First-principles data

## monoclinic Te$_4$Sb$_3$AsCl$_4$ (No. 8), -3% equibiaxial strain in (001), other strain components zero
rVV10 results
average nearest-neighbor distance: 2.834 Å
shortest bond length from Te to its first coordination sphere: 2.745 Å
longest Te bond length in the first coordination shell: 3.046 Å

## orthorhombic indium gallium antimonide (In$_5$GaSb$_6$) (No. 21)
PET-MAD-S 1.6 (machine-learned potential) results
softest optical mode frequency at q = 0 (negative if unstable): 44.24 1/cm
average lattice thermal conductivity at room temperature: 10.19 W/(m·K)
mean phonon thermal conductivity κ$_{ph}$ at room temperature, excluding phonon-isotope scattering: 10.23 W/(m·K)

## monoclinic Ca-La-Y-Zn compound Ca$_4$LaY$_3$Zn$_4$ (No. 8)
r2SCAN+SOC results
formation energy: -0.18 eV per atom

## K2InH5 (P4/mmm)
r2SCAN results
softest optical mode frequency at q = 0 (negative if unstable): 71.45 1/cm
average ε$_∞$: 3.159
long-wavelength index of refraction (isotropic average): 1.777

## Nb2GaC MAX phase (P63/mmc), +1.2% biaxial strain in the (11-20) plane
PBEsol results
softest optical mode frequency at q = 0 (negative if unstable): 79.54 1/cm

## tetragonal Ir-Pd-Zn compound IrPd$_3$Zn$_4$ (No. 123)
r2SCAN results
near-Fermi-level density of states (DOS, window half-width ≈ 0.2 eV): 0.241 states/eV per atom

## rhombohedral PbZn$_4$S$_2$Se$_3$ (No. 160)
r2SCAN+rVV10 results
formation energy: -0.76 eV per atom

## Ag3PdNi (P2/m)
LDA results
near-Fermi-level density of states (DOS, window half-width ≈ 0.4 eV): 0.760 states/eV per atom
largest atomic spin magnetic moment: 0.001 μ_B

## orthorhombic V-Rh compound VRh$_2$ (No. 63)
PBEsol results
remark: without LO-TO splitting
highest optical phonon frequency at Γ: 249 1/cm

## cubic Fe-Pd compound Fe$_7$Pd (No. 229)
PBEsol+SOC results
magnetic moment: 2.35 μB/atom

## monoclinic magnesium sesquicarbide (No. 12)
HSE06+BSE results
binding energy E$_b$ of the lowest-energy direct exciton: 0.290 eV
photon energy of the first optically allowed exciton resonance: 2.817 eV
n(589 nm) with excitonic effects: 2.880

## Rh4SrBaGe2As2 (Amm2, #38)
HSE06 results
calculated energy gap: 0.00 eV